Relaxed structures from a DFT study of the etch step (*CH2)(*O)2SiF + HF(g) + NH3(g) → (*CH2)(*O)SiF2 + *OH + NH3(g) (HF breaking the Si-O back bond, with NH3 as the proton's relay; CH2 in place of one of the site's O neighbours) on α-cristobalite SiO2(101) with 4.9 single silanols per nm²

They can include metastable forms, forms that only their symmetry keeps from distorting, and reference structures, such as a clean host or a free molecule. Many lattices were held, and may come from another functional. Learned potentials proposed many of the starting structures, and made any amorphous part.

A slab (1 C, 2 F, 21 H, 1 N, 62 O and 32 Si atoms), relaxed in r2SCAN+rVV10 with the first 40 atoms held:
119
Lattice="12.8567 0 0 -2.0524 12.6918 0 0 0 25" pbc="T T F"
H 7.08 2.814 6
H 3.353 5.987 6
H -0.375 9.16 6
H 8.755 12.333 6
H 1.73 0.184 6.474
H 10.859 3.357 6.474
H 7.132 6.53 6.474
H 3.405 9.703 6.474
O 5.86 1.102 7.332
O 2.133 4.275 7.332
O 11.262 7.448 7.332
O 7.535 10.621 7.332
Si 6.589 2.542 7.355
Si 2.862 5.715 7.355
Si -0.866 8.888 7.355
Si 8.264 12.061 7.355
Si 2.254 0.295 7.843
O 9.267 0.518 7.774
Si 11.383 3.467 7.843
O 5.539 3.691 7.774
Si 7.656 6.64 7.843
O 1.812 6.864 7.774
Si 3.929 9.813 7.843
O 10.941 10.037 7.774
O 0 2.816 7.898
O 9.129 5.989 7.898
O 5.402 9.162 7.898
O 1.675 12.335 7.898
Si 5.232 0.017 8.345
O 2.383 1.84 8.29
Si 1.505 3.19 8.345
O 11.512 5.013 8.29
Si 10.634 6.363 8.345
O 7.785 8.186 8.29
Si 6.907 9.536 8.345
O 4.058 11.358 8.29
O 7.806 2.577 8.414
O 4.078 5.75 8.414
O 0.351 8.923 8.414
O 9.481 12.096 8.414
Si 5.377 4.891 8.836
Si 9.1 1.715 8.86
O 10.408 2.668 8.865
O 6.678 5.848 8.869
Si 1.649 8.064 8.852
O 2.955 9.017 8.868
Si 10.782 11.24 8.851
O -0.772 12.196 8.864
O 5.233 0.662 9.826
O 1.592 3.877 9.8
O 10.652 7.021 9.819
O 6.932 10.147 9.843
O 5.186 4.25 10.311
O 1.444 7.473 10.343
O 8.878 1.149 10.364
O 10.602 10.679 10.351
O 0.232 2.188 11.216
Si 4.629 0.397 11.294
Si 0.97 3.622 11.257
O 9.218 5.413 11.293
Si 10.038 6.808 11.295
O 5.54 8.502 11.338
Si 6.336 9.912 11.323
O 1.835 11.655 11.3
O -0.075 4.793 11.609
O 3.605 1.59 11.685
O 9.056 8.025 11.679
O 5.304 11.112 11.665
Si 9.519 1.373 11.846
Si 5.779 4.465 11.79
O 11.006 0.726 11.864
Si 1.993 7.649 11.857
Si -1.712 10.892 11.864
O 7.238 3.817 11.994
O 3.464 6.994 12
O -0.259 10.21 12.036
O 9.698 2.965 12.144
O 5.884 6.028 12.157
O 2.132 9.209 12.248
O -1.526 12.457 12.238
Si 12.512 1.119 12.288
Si 8.765 4.269 12.346
Si 4.994 7.369 12.35
O 5.836 0.455 12.368
O 2.152 3.654 12.365
O 11.246 6.79 12.368
O 7.501 9.95 12.437
Si 1.273 10.574 12.379
Si 3.44 2.77 12.776
O 4.759 3.732 12.836
Si -0.316 5.912 12.758
Si 8.861 9.147 12.845
Si 5.039 12.226 12.804
O 0.99 6.865 12.859
O 10.092 10.194 12.856
C 8.538 0.572 13.201
O -0.188 1.723 13.793
H 7.196 12.651 13.771
H 8.192 1.362 13.88
O 8.954 4.759 13.875
O 5.096 7.813 13.909
O 1.382 11.183 13.878
H 12.413 2.641 13.953
F 4.537 11.454 14.116
O -0.59 5.15 14.172
O 3.309 2.249 14.306
H 8.331 5.427 14.254
H 5.96 7.597 14.315
O 8.782 8.534 14.322
H 2.262 11.224 14.269
H 2.534 1.717 14.519
H 4.948 4.529 14.547
H 11.344 5.178 14.459
H 8.211 7.774 14.551
F 7.227 6.461 14.885
H 6.092 5.698 15.176
H 4.414 5.962 15.193
N 5.103 5.216 15.3
H 4.996 4.765 16.202

A slab (1 C, 1 F, 17 H, 62 O and 32 Si atoms), relaxed in r2SCAN+rVV10 with the first 40 atoms held:
113
Lattice="12.8567 0 0 -2.0524 12.6918 0 0 0 25" pbc="T T F"
H 7.08 2.814 6
H 3.353 5.987 6
H -0.375 9.16 6
H 8.755 12.333 6
H 1.73 0.184 6.474
H 10.859 3.357 6.474
H 7.132 6.53 6.474
H 3.405 9.703 6.474
O 5.86 1.102 7.332
O 2.133 4.275 7.332
O 11.262 7.448 7.332
O 7.535 10.621 7.332
Si 6.589 2.542 7.355
Si 2.862 5.715 7.355
Si -0.866 8.888 7.355
Si 8.264 12.061 7.355
Si 2.254 0.295 7.843
O 9.267 0.518 7.774
Si 11.383 3.467 7.843
O 5.539 3.691 7.774
Si 7.656 6.64 7.843
O 1.812 6.864 7.774
Si 3.929 9.813 7.843
O 10.941 10.037 7.774
O 0 2.816 7.898
O 9.129 5.989 7.898
O 5.402 9.162 7.898
O 1.675 12.335 7.898
Si 5.232 0.017 8.345
O 2.383 1.84 8.29
Si 1.505 3.19 8.345
O 11.512 5.013 8.29
Si 10.634 6.363 8.345
O 7.785 8.186 8.29
Si 6.907 9.536 8.345
O 4.058 11.358 8.29
O 7.806 2.577 8.414
O 4.078 5.75 8.414
O 0.351 8.923 8.414
O 9.481 12.096 8.414
Si 5.38 4.892 8.849
Si 1.651 8.065 8.849
Si 9.098 1.715 8.858
O 10.409 2.666 8.867
O 6.68 5.85 8.865
O 2.954 9.021 8.867
Si 10.779 11.238 8.855
O -0.773 12.193 8.867
O 5.224 0.656 9.826
O 1.567 3.844 9.818
O 10.696 7.018 9.819
O 6.921 10.173 9.829
O 5.207 4.293 10.338
O 1.457 7.474 10.341
O 8.849 1.155 10.359
O 10.575 10.674 10.356
O 9.224 5.35 11.184
Si 4.575 0.399 11.278
O 0.21 2.14 11.252
Si 0.954 3.574 11.279
Si 10.033 6.749 11.257
O 5.548 8.473 11.276
Si 6.294 9.907 11.289
O 1.757 11.663 11.263
O -0.111 4.746 11.62
O 9.028 7.956 11.618
O 3.56 1.597 11.654
O 5.254 11.088 11.655
O 10.952 0.696 11.86
Si 9.471 1.354 11.85
Si 5.741 4.487 11.855
Si 1.995 7.673 11.855
Si 11.094 10.844 11.883
O 3.458 7.026 12.043
O 7.217 3.852 12.054
O -0.301 10.185 12.052
O 9.664 2.944 12.173
O 5.866 6.05 12.233
O 2.108 9.235 12.238
Si 12.452 1.081 12.313
Si 8.753 4.273 12.301
O -1.615 12.398 12.307
O 5.766 0.414 12.373
O 2.111 3.625 12.404
O 11.186 6.698 12.396
Si 4.994 7.405 12.371
O 7.479 9.955 12.39
Si 1.23 10.587 12.363
Si -0.309 5.895 12.739
Si 3.424 2.748 12.796
O 4.719 3.711 12.829
O 0.951 6.896 12.831
Si 8.785 9.076 12.764
Si 4.979 12.2 12.798
O 10.057 10.07 12.856
C 8.469 0.563 13.192
H 8.091 1.358 13.849
O 12.553 1.686 13.82
O 8.929 4.943 13.784
H 7.12 12.662 13.791
O 5.092 8.014 13.866
O 1.34 11.216 13.854
H 12.352 2.62 13.953
F 4.503 11.42 14.112
H 9.809 4.883 14.175
O -0.558 5.15 14.178
H 5.969 8.188 14.228
O 8.445 8.353 14.18
O 3.285 2.128 14.281
H 8.71 7.431 14.277
H 2.217 11.246 14.254
H 2.628 1.438 14.416
H 0.066 5.335 14.885

A slab (1 C, 2 F, 21 H, 1 N, 62 O and 32 Si atoms), relaxed in r2SCAN+rVV10 with the first 40 atoms held:
119
Lattice="12.8567 0 0 -2.0524 12.6918 0 0 0 25" pbc="T T F"
H 7.08 2.814 6
H 3.353 5.987 6
H -0.375 9.16 6
H 8.755 12.333 6
H 1.73 0.184 6.474
H 10.859 3.357 6.474
H 7.132 6.53 6.474
H 3.405 9.703 6.474
O 5.86 1.102 7.332
O 2.133 4.275 7.332
O 11.262 7.448 7.332
O 7.535 10.621 7.332
Si 6.589 2.542 7.355
Si 2.862 5.715 7.355
Si -0.866 8.888 7.355
Si 8.264 12.061 7.355
Si 2.254 0.295 7.843
O 9.267 0.518 7.774
Si 11.383 3.467 7.843
O 5.539 3.691 7.774
Si 7.656 6.64 7.843
O 1.812 6.864 7.774
Si 3.929 9.813 7.843
O 10.941 10.037 7.774
O 0 2.816 7.898
O 9.129 5.989 7.898
O 5.402 9.162 7.898
O 1.675 12.335 7.898
Si 5.232 0.017 8.345
O 2.383 1.84 8.29
Si 1.505 3.19 8.345
O 11.512 5.013 8.29
Si 10.634 6.363 8.345
O 7.785 8.186 8.29
Si 6.907 9.536 8.345
O 4.058 11.358 8.29
O 7.806 2.577 8.414
O 4.078 5.75 8.414
O 0.351 8.923 8.414
O 9.481 12.096 8.414
Si 5.375 4.894 8.846
Si 1.644 8.065 8.845
Si 10.782 11.239 8.85
Si 9.1 1.714 8.863
O 10.407 2.668 8.867
O 6.681 5.846 8.87
O 2.957 9.012 8.868
O -0.771 12.194 8.865
O 5.255 0.643 9.833
O 1.566 3.869 9.808
O 10.67 7.008 9.815
O 6.972 10.132 9.851
O 5.151 4.329 10.343
O 1.393 7.486 10.33
O 10.597 10.667 10.347
O 8.883 1.14 10.366
O 0.255 2.144 11.226
Si 4.637 0.336 11.289
Si 0.995 3.582 11.285
Si 10.125 6.774 11.309
O 5.644 8.392 11.291
Si 6.389 9.831 11.321
O 1.867 11.58 11.255
O 9.353 5.358 11.373
O 3.604 1.502 11.693
O -0.053 4.727 11.709
O 9.103 7.969 11.671
O 5.315 10.983 11.689
Si 5.758 4.422 11.835
O 3.486 6.958 11.817
Si 2.006 7.616 11.817
O 11.012 0.699 11.866
Si 9.517 1.328 11.858
O 7.248 3.814 11.866
Si -1.689 10.854 11.851
O -0.239 10.157 11.993
O 9.66 2.907 12.221
O -1.521 12.412 12.249
Si 12.523 1.081 12.294
O 11.363 6.839 12.335
Si 4.973 7.323 12.297
O 2.174 9.166 12.263
Si 1.288 10.525 12.349
O 5.837 0.336 12.38
O 2.201 3.594 12.359
Si 8.738 4.23 12.357
O 5.847 5.965 12.359
O 7.528 9.866 12.472
Si 3.464 2.685 12.802
O 4.808 3.586 12.835
Si -0.262 5.899 12.815
Si 8.907 9.081 12.832
Si 5.051 12.124 12.802
O 1.073 6.822 12.86
O 10.129 10.134 12.853
C 8.545 0.474 13.196
O -0.187 1.67 13.805
O 4.997 7.896 13.835
O 1.342 11.155 13.841
H 7.216 12.556 13.751
H 8.194 1.25 13.888
O 8.622 4.747 13.883
H 12.37 2.569 13.988
H 4.581 8.748 14.007
F 4.565 11.315 14.111
O -0.6 5.233 14.241
H 2.195 11.408 14.208
O 3.273 2.102 14.297
H 9.32 5.371 14.317
O 8.761 8.388 14.289
H 2.429 1.676 14.485
H 9.442 7.676 14.555
H 7.401 5.71 14.692
H 11.488 5.664 14.695
H 7.602 7.352 14.934
F 10.043 6.379 15.001
H 6.054 6.73 14.991
N 7.027 6.523 15.233
H 7.147 6.356 16.227

A slab (1 C, 1 F, 17 H, 62 O and 32 Si atoms), relaxed in r2SCAN+rVV10 with the first 40 atoms held:
113
Lattice="12.8567 0 0 -2.0524 12.6918 0 0 0 25" pbc="T T F"
H 7.08 2.814 6
H 3.353 5.987 6
H -0.375 9.16 6
H 8.755 12.333 6
H 1.73 0.184 6.474
H 10.859 3.357 6.474
H 7.132 6.53 6.474
H 3.405 9.703 6.474
O 5.86 1.102 7.332
O 2.133 4.275 7.332
O 11.262 7.448 7.332
O 7.535 10.621 7.332
Si 6.589 2.542 7.355
Si 2.862 5.715 7.355
Si -0.866 8.888 7.355
Si 8.264 12.061 7.355
Si 2.254 0.295 7.843
O 9.267 0.518 7.774
Si 11.383 3.467 7.843
O 5.539 3.691 7.774
Si 7.656 6.64 7.843
O 1.812 6.864 7.774
Si 3.929 9.813 7.843
O 10.941 10.037 7.774
O 0 2.816 7.898
O 9.129 5.989 7.898
O 5.402 9.162 7.898
O 1.675 12.335 7.898
Si 5.232 0.017 8.345
O 2.383 1.84 8.29
Si 1.505 3.19 8.345
O 11.512 5.013 8.29
Si 10.634 6.363 8.345
O 7.785 8.186 8.29
Si 6.907 9.536 8.345
O 4.058 11.358 8.29
O 7.806 2.577 8.414
O 4.078 5.75 8.414
O 0.351 8.923 8.414
O 9.481 12.096 8.414
Si 1.65 8.066 8.846
Si 9.099 1.714 8.858
O 10.407 2.666 8.867
Si 5.378 4.892 8.851
O 6.68 5.849 8.866
O 2.955 9.02 8.868
Si 10.78 11.239 8.851
O -0.772 12.193 8.866
O 5.237 0.648 9.832
O 1.572 3.854 9.812
O 10.669 7.006 9.828
O 6.944 10.166 9.83
O 5.19 4.307 10.344
O 1.443 7.486 10.34
O 10.582 10.667 10.347
O 8.86 1.132 10.353
O 0.194 2.156 11.224
Si 4.585 0.383 11.282
Si 0.95 3.583 11.269
O 9.223 5.367 11.258
Si 10.033 6.766 11.29
O 5.546 8.462 11.258
Si 6.316 9.886 11.283
O 1.777 11.644 11.261
O -0.103 4.761 11.616
O 5.265 11.065 11.634
O 3.572 1.58 11.656
O 9.046 7.984 11.662
Si 9.482 1.343 11.844
Si 1.997 7.67 11.848
O 10.966 0.689 11.873
Si 5.734 4.471 11.861
Si -1.74 10.857 11.864
O 7.206 3.822 12.017
O 3.462 7.016 12.002
O -0.288 10.169 12.031
O 9.658 2.933 12.147
Si 12.474 1.084 12.293
Si 8.733 4.251 12.326
O 5.854 6.03 12.275
Si 4.997 7.391 12.349
O 2.13 9.228 12.258
O -1.567 12.418 12.254
O 5.768 0.373 12.392
O 2.11 3.613 12.391
O 11.209 6.712 12.404
O 7.472 9.928 12.408
Si 1.235 10.577 12.361
Si -0.297 5.899 12.748
Si 3.416 2.734 12.795
O 4.719 3.685 12.836
O 0.971 6.896 12.837
Si 8.821 9.114 12.809
Si 5.001 12.172 12.781
O 10.071 10.132 12.854
C 8.483 0.537 13.187
O -0.24 1.68 13.802
O 8.811 4.816 13.844
H 7.139 12.634 13.776
H 8.11 1.328 13.85
O 5.211 7.975 13.852
O 1.308 11.204 13.854
H 12.338 2.589 13.964
H 4.84 8.837 14.07
F 4.543 11.329 14.078
O -0.527 5.146 14.182
H 9.662 5.102 14.191
H 2.175 11.406 14.222
O 3.25 2.112 14.277
O 8.674 8.477 14.286
H 2.47 1.57 14.435
H 7.864 7.988 14.47
H 0.089 5.343 14.891
